DFT results

GFN1-xTB (tight binding) run on orthorhombic ordered WS0.5Se1.5 in Pmm2, neutral vacancy on the S sublattice (VS), 24-atom cell (remark: doubtful: it relaxed to a cell whose proportions differ from the given one's by over 8%) finished: calculated HOMO-LUMO gap = 0.051 eV
HSE06 run on černýite (copper cadmium tin sulphide), Ca-for-Cu substitution (CaCu), 12.5% Ca finished: calculated HOMO-LUMO gap = 0.000 eV
DSH run on Mg3Ga2GeO8 in Cm, neutral O vacancy (site 8 of 8), 28-atom cell finished: calculated HOMO-LUMO gap = 2.454 eV
HSE06 run on rhombohedral In7P2As2Sb3 in R3m finished: calculated HOMO-LUMO gap = 0.000 eV
LDA run on tetragonal Zn2IrTa in I-4m2, neutral vacancy on the Zn sublattice (VZn) (site 2 of 2), 32-atom cell finished: calculated HOMO-LUMO gap = 0.000 eV
HSE06 run on monoclinic Cr2CaO6 in C2/m finished: calculated HOMO-LUMO gap = 2.292 eV, max. atomic spin moment m_s = 1.126 μB
HSE06 run on trigonal Mo2ZnMgN4 in P-3m1, neutral vacancy on the N sublattice (VN) (next to 3 Mg and 3 Mo), 32-atom cell (remark: doubtful: the cell's symmetry or starting geometry may have kept it from a lower structure) finished: calculated HOMO-LUMO gap = 0.000 eV
AM05 run on Ga2In6TeSe7, neutral antisite Ga on the Se sublattice (GaSe) (site 4 of 7) in a sheet, 32-atom cell finished: calculated HOMO-LUMO gap = 0.000 eV
r2SCAN run on monoclinic Al3In4As2Sb5 in Cm, Mg-for-In substitution (MgIn) (site 3 of 4), 1 in 12 finished: calculated HOMO-LUMO gap = 0.000 eV
r2SCAN+D3(BJ) run on In3Ga5TeSe7 in P3m1 finished: calculated HOMO-LUMO gap = 0.147 eV
HSE06 run on triclinic Sb2VO5 in P-1 finished: calculated HOMO-LUMO gap = 3.204 eV, max. atomic spin moment m_s = 1.017 μB
HSE06 run on cubic Al2Nb3C in P4132, Co-for-Nb substitution (CoNb), 1 in 12 finished: calculated HOMO-LUMO gap = 0.000 eV
r2SCAN run on trigonal ordered Sn0.125Ge0.125Si0.75 in P3m1, neutral O in an interstitial position (O(i)), 32-atom cell finished: calculated HOMO-LUMO gap = 0.000 eV
HSE06 run on Mo4TiS8Se2, neutral vacancy on the S sublattice (VS) (site 2 of 8) in a sheet, 30-atom cell finished: calculated HOMO-LUMO gap = 0.235 eV
PBEsol run on rhombohedral Sn3Ge4SeTe6 in R3m, P-for-Se substitution (PSe), 1 in 4 finished: calculated HOMO-LUMO gap = 0.000 eV
HSE06 run on CaAs2 in Pnma, Te substituting for As (7-fold site), 1 in 16 finished: calculated HOMO-LUMO gap = 0.000 eV
r2SCAN+D3(BJ) run on Hf3Ti2S2Se8 in P3m1 finished: calculated HOMO-LUMO gap = 0.120 eV
HSE06 run on InAlPSb in Cm, neutral P vacancy (site 2 of 4), 32-atom cell (remark: doubtful: a hybrid seldom loses a moment, so this one has probably kept a false state from its start) finished: calculated HOMO-LUMO gap = 0.000 eV, net spin magnetization integrated over the cell = 0.000 μB, max. atomic spin moment m_s = 0.000 μB
HSE06 run on tetragonal CuK4CsO2Se in P4/mmm, As-for-O substitution (AsO), 1 in 8 finished: calculated HOMO-LUMO gap = 1.053 eV, net spin magnetization integrated over the cell = 1 μB, max. atomic spin moment m_s = 0.280 μB
optPBE-vdW run on monoclinic ordered Sn0.375Ge0.0625Si0.5625 in Cm, neutral vacancy on the Si sublattice (VSi) (site 7 of 9), 48-atom cell finished: calculated HOMO-LUMO gap = 0.000 eV
PBEsol0 run on trigonal Al2InAs3 in P3m1, Ge-for-As substitution (GeAs) (site 2 of 6), 1 in 24 finished: calculated HOMO-LUMO gap = 0.000 eV
WC run on stannite copper cadmium tin selenide in I-42m, Hf-for-Sn substitution (HfSn), 1 in 4 finished: calculated HOMO-LUMO gap = 0.000 eV
HSE06 run on zinc-blende ZnSe in F-43m, C substituting for Se, 12.5% C finished: calculated HOMO-LUMO gap = 0.000 eV
HSE06 run on trigonal Ge5C in P-3m1 finished: calculated HOMO-LUMO gap = 0.056 eV